compound & case & theory & EA [eV] & experiment \\
\hline
theta-aluminum(III) oxide & (100) surface, 22.9 Å thick layer & PBEsol & 2.50 & Al2O3 (phase not stated): electron affinity 1.92 eV \\